{"formula": "ScNiSi", "sg": "Pnma, No. 62", "xc": "r2SCAN", "excess of the DOS just below E_F over the DOS just above E_F [%]": 16, "smaller of the densities of states just below and just above the Fermi level [per eV per atom]": 0.37}
{"formula": "ThCr2Si2-type BaRu2As2", "sg": "I4/mmm", "xc": "r2SCAN", "excess of the DOS just below E_F over the DOS just above E_F [%]": 14, "smaller of the densities of states just below and just above the Fermi level [per eV per atom]": 0.29}
{"formula": "UOs3B2", "sg": "P6/mmm, No. 191", "xc": "r2SCAN", "excess of the DOS just below E_F over the DOS just above E_F [%]": 17, "smaller of the densities of states just below and just above the Fermi level [per eV per atom]": 0.37}
{"formula": "V2Ni7Si", "sg": "C2/m, No. 12", "xc": "PBE", "excess of the DOS just below E_F over the DOS just above E_F [%]": -11, "smaller of the densities of states just below and just above the Fermi level [per eV per atom]": 0.62}